First-principles data

Compound	Symmetry	Case	Method	Result
Co2Fe0.75Zr0.25Al	Fm-3m	randomly mixed alloy	DFT-r2SCAN	average sphere-integrated spin moment magnitude per Co atom 1.18 μ_B; average sphere-integrated spin moment magnitude per Fe atom 2.96 μ_B; average sphere-integrated spin moment magnitude per Zr atom 0.23 μ_B; average sphere-integrated spin moment magnitude per Al atom 0.07 μ_B
Cr2Ga0.25Al0.75C	P63/mmc	randomly mixed alloy	DFT-r2SCAN	average sphere-integrated spin moment magnitude per Cr atom 1.35 μ_B; average sphere-integrated spin moment magnitude per C atom 0.10 μ_B
Ni0.25Mn0.75O	Fm-3m	random alloy	r²SCAN+U	average sphere-integrated spin moment magnitude per Mn atom 4.20 μ_B; average sphere-integrated spin moment magnitude per Ni atom 1.66 μ_B
FePt1−xPdx (x = 0.25)	P4/mmm	randomly mixed alloy	DFT-r2SCAN	average sphere-integrated spin moment magnitude per Fe atom 3.29 μ_B; average sphere-integrated spin moment magnitude per Pd atom 0.38 μ_B; average sphere-integrated spin moment magnitude per Pt atom 0.43 μ_B
YCrxP1−xO4 (x = 0.75)	I4122	randomly mixed alloy	r²SCAN+U	average sphere-integrated spin moment magnitude per Cr atom 0.79 μ_B
BixSc1−xFeO3 (x = 0.5)	R3c	randomly mixed alloy	r²SCAN+U	average sphere-integrated spin moment magnitude per Fe atom 3.89 μ_B
(CoxRh1−x)2Si (x = 0.25)	Pnma	randomly mixed alloy	DFT-r2SCAN	average sphere-integrated spin moment magnitude per Rh atom 0.09 μ_B; average sphere-integrated spin moment magnitude per Co atom 1.44 μ_B
(FexRh1−x)2MnAl (x = 0.75)	I4mm	randomly mixed alloy	DFT-r2SCAN	average sphere-integrated spin moment magnitude per Fe atom 2.61 μ_B; average sphere-integrated spin moment magnitude per Rh atom 0.07 μ_B; average sphere-integrated spin moment magnitude per Mn atom 3.47 μ_B